compound & symmetry & method & result \\
\hline
rhombohedral CsGdSe2 & R-3m, rhombohedral & r2SCAN+rVV10 shifted to the HSE06 gap & refractive index at long wavelengths 2.30; electronic permittivity 5.28; refractive index at 589 nm 2.45; birefringence at long wavelengths 0.082; birefringence at 589 nm 0.123; onset of direct absorption at 1 per μm 3.12 eV \\
YMgAlS4 & Imma & hybrid DFT (HSE06) & theoretical least direct gap 2.14 eV; theoretical band gap with spin-orbit coupling 2.12 eV \\
La5InS4 & I4/m & r2SCAN+rVV10 & band centre from the Fermi level (filled shells, In 5p) -0.95 eV; electrons per atom (filled shells, S 3p) 4.5; band centre from the Fermi level (filled shells, S 3p) -4.39 eV \\
orthorhombic La2YRu & Pnma, orthorhombic & DFT (r2SCAN) & volume 29.5 Å³ per atom \\